* anatase titanium(IV) oxide (110) surface (#141), film 6.7 angstroms in thickness: PET-OMat-S (machine-learned potential) surface energy 1.21 J/m2; vs measured: TiO2 (anatase, I41/amd): mean surface energy = 0.7 J/m²
* TiHf2CN2 (11-20) surface (#156), film 7.9 angstroms in thickness: SevenNet-0 (machine-learned potential) surface energy 2.47 J/m2
* GaAl4As5 (Imm2), (100) surface, 6.1 Å film: GGA-PBE surface energy 0.73 J/m2
* cadmium tin diarsenide (11-20) surface (#166), film 4.0 angstroms in thickness: PET-OMAD-S (machine-learned potential) surface energy 0.39 J/m2
* phenacite-type trigermanium tetranitride (0001) surface, film 7.7 angstroms in thickness: PET-OMAD-S (machine-learned potential) surface energy 2.10 J/m2
* Zn4MgTe5 (11-20) surface (#160), film 8.7 angstroms in thickness: WC (remark: doubtful: it includes the strain energy of another functional's geometry) surface energy 0.34 J/m2
* aluminium arsenide (110) surface, film 14.1 angstroms in thickness: WC (remark: doubtful: it includes the strain energy of another functional's geometry) surface energy 0.85 J/m2
* dihafnium sulfide (10-10) surface (#194), film 11.7 angstroms in thickness: vdW-DF-cx (remark: doubtful: it includes the strain energy of another functional's geometry) surface energy 2.51 J/m2
* barium silicide (11-20) surface (#191), film 8.2 angstroms in thickness: LDA (remark: doubtful: it includes the strain energy of another functional's geometry) surface energy 0.60 J/m2
* YPbPS (P4/mmm), (110) surface, 11.6 Å film: rev-vdW-DF2 (remark: doubtful: it includes the strain energy of another functional's geometry) surface energy 0.63 J/m2
* AlInGaN3 (100) surface (#12), film 22.5 angstroms in thickness: LDA (remark: doubtful: it includes the strain energy of another functional's geometry) surface energy 2.28 J/m2
* β-Ga2O3 (C2/m), (100) surface, 11.9 Å film: GGA-PBE (remark: doubtful: it includes the strain energy of another functional's geometry) surface energy 0.42 J/m2
* AgCo (11-20) surface (#187), film 6.7 angstroms in thickness: WC (remark: doubtful: it includes the strain energy of another functional's geometry) surface energy 1.43 J/m2
* palladium (111) surface, film 11.4 angstroms in thickness: GGA-PBE surface energy 1.30 J/m2; vs measured: Pd (fcc, Fm-3m): mean surface energy = 2.1 J/m²
* Sn4Cu3Au (010) surface (#12), film 10.5 angstroms in thickness: r²SCAN (remark: doubtful: it includes the strain energy of another functional's geometry) surface energy 0.84 J/m2
* scheelite-type PbWO4 (I41/a), (001) surface, 11.9 Å film: PET-OMat-S (machine-learned potential) surface energy 0.22 J/m2